Task: estimate the MACE-MPA-0 (machine-learned potential) result for a substitutional Cd impurity at the Ga site in tetragonal BaCuGaP2 (I-4m2) (site fraction 1/5).
Answer: substitutional energy 0.21 eV